crystal & symmetry & system & theory & remark & defect formation energy of the +1 charge state for EF at the valence band edge [eV] & defect formation energy of the 0 charge state for EF at the valence band edge [eV] & defect formation energy of the -1 charge state for EF at the valence band edge [eV] & defect formation energy of the -2 charge state for EF at the valence band edge [eV] & defect formation energy of the -3 charge state for EF at the valence band edge [eV] \\
\hline
orthorhombic MgHf2O5 & Cmcm & Al atom occupying a Mg lattice site (Al_Mg), at the chemical potential limit most favorable to the defect & r2SCAN with HSE06 band edges & further charges may be stable & -3.69 & 1.71 & 7.73 & 13.70 & 20.25 \\